The etch step (*Si)(*SiF)2SiF + HF(g) → (*Si)(*SiF)SiF2 + *SiHF (HF breaking the Si-Si chain bond) on Si(110), with one F on each top Si atom (1.25 nm² cell) was studied in HSE06-D3(BJ)//r2SCAN+rVV10 with a ωB97M-V cluster correction (remark: r2SCAN+rVV10 missed its lab check on barriers), where its activation barrier (from the adsorbed state) equals 2.17 eV, its transition-state energy (relative to the separated reactants) equals 1.95 eV, its reverse barrier equals 2.28 eV and its overall barrier (largest rise from any state to a later one) equals 2.17 eV. Within optB88-vdW//r2SCAN+rVV10, the reaction iPrOH → OiPr* + H* (by O-H scission; iPrOH = isopropanol) on amorphous HfO₂ surface bearing 6.7 OH groups per nm² (cell footprint 1.19 nm²) (remark: r2SCAN+rVV10 missed its lab check on barriers; one patch of a glass that a learned potential made) is found to have an activation barrier (from the adsorbed state) of 0.57 eV and a transition-state energy (relative to the separated reactants) of -0.68 eV. Within HSE06-D3(BJ)//r2SCAN+rVV10, the reaction O-H* + Mo(PhEt)2 → O-Mo(PhEt)(PhEt·H)* (Mo(PhEt)2 = bis(ethylbenzene)molybdenum) on methylated a-SiO₂ (SiOCH model) with 2.8 Si-CH₃ and 1.4 OH per nm² (cell footprint 1.45 nm²) (remark: r2SCAN+rVV10 missed its lab check on barriers; a lower path may exist; one patch of a glass that a learned potential made; the saddle may be that of another motion; the slab may have a lower form) is found to have an activation barrier (from the adsorbed state) of 1.57 eV and a transition-state energy (relative to the separated reactants) of 0.57 eV. Within ωB97M-V//r2SCAN+rVV10 with a CCSD(T) cluster correction, the reaction Cl* + H* → HCl(g) (recombinative desorption) at the two atoms of one dimer (Ge-Cl and Ge-H) on otherwise Cl-passivated Si(001)-2×1 surface (cell cross-section 2.36 nm² parallel to the surface) (remark: r2SCAN+rVV10 missed its lab check on barriers) is found to have an activation barrier of 1.89 eV, a reverse barrier (from the adsorbed products) of 0.25 eV and an overall barrier (largest rise from any state to a later one, desorption included) of 2.09 eV. The reaction ZnEt2 → ZnEt* + Et* (ZnEt2 = diethylzinc) on clean (110) surface of molybdenum (cell footprint 1.12 nm²) was studied in r2SCAN+rVV10 (remark: this method missed its lab check on barriers; the saddle may be that of another motion), where its activation barrier (from the adsorbed state) equals 0.03 eV and its transition-state energy (relative to the separated reactants) equals -2.01 eV. Within RPBE//r2SCAN+rVV10, the etch step (*N)2(*NH)Si(OH) + HF(g) → (*N)2(*NH)SiF + H2O(g) (HF replacing OH, with a neighbouring group of the surface as the proton's relay) on β-phase Si₃N₄ (0001) surface functionalized with OH at 6.0 groups/nm² and NH at 6.0 groups/nm² (computational cell spanning 1.50 nm² in the surface plane) (remark: r2SCAN+rVV10 missed its lab check on barriers; a higher saddle may lie on the way; the saddle covers only a later part of the step; the surface is metastable, as it has a lower form) is found to have an activation barrier (from the adsorbed state) of 1.95 eV and a transition-state energy (relative to the separated reactants) of 1.68 eV. Within RPBE//r2SCAN+rVV10, the ligand transfer O* + SiF4 → O-SiF3* + F*, which hands F to a top Al atom (originally bonded to 3 O) on bare α-Al2O3(0001) (1.37 nm² cell) (remark: not checked against measurements; the saddle may be that of another motion) is found to have an activation barrier (from the adsorbed state) of 0.34 eV, a transition-state energy (relative to the separated reactants) of -0.86 eV and a reverse barrier of 1.22 eV.